Calculated properties

compound & symmetry & system & functional & remark & result & observed \\
\hline
CdSiP$_{2}$ chalcopyrite & - & - & r2SCAN+D3(BJ)-ATM & - & theoretical maximum bandgap in the neighbourhood of the Fermi energy 1.576 eV; theoretical energy gap between occupied and unoccupied states 1.576 eV & band gap 2.2 eV (chalcopyrite, 0 K) \\
Sc3NiZn2 & Cmmm & - & optB88-vdW & - & volume 17.2 Å³ per atom & - \\
rhombohedral GaTa$_{4}$TeSe$_{3}$S$_{4}$ & R3m & - & HSE06 & - & formation energy from the elements -0.98 eV atom⁻¹ & - \\
monoclinic In$_{3}$BiSe$_{6}$ & P2$_{1}$/m & Pb$_{\mathrm{In}}$ (site 2 of 3), 1 of 12 replaced & HSE06 & doubtful: it includes the strain energy of another functional's geometry & substitutional energy 1.14 eV & - \\
CuAgSr & - & (11-20)-oriented slab, thickness: approx. 11 Å & HISS & doubtful & DOS within ~0.2 eV of E$_{F}$ 0.343 states/eV per atom & - \\
beta-InSe & P63/mmc & Re substituting for Se, 6.25% Re & PBEsol+SOC & doubtful: the moment doesn't fit the electron count, so bands are partly filled on this k-mesh & net μ$_{spin}$ per cell 2.897 μ_B; maximum local spin moment 2.140 μ_B; largest orbital moment magnitude on any atom 0.277 μ_B & - \\
(001) orthorhombic Al$_{8}$RhIr$_{2}$ surface & Immm & d$_{slab}$ = 17.1 Å & SOGGA & - & DOS within ~0.2 eV of E$_{F}$ 0.323 states/eV per atom & - \\
cubic Zn$_{2}$Ni$_{6}$C & Fm-3m & Ag$_{\mathrm{Zn}}$, 1 of 8 replaced & WC & doubtful: it includes the strain energy of another functional's geometry & substitutional energy 1.78 eV & - \\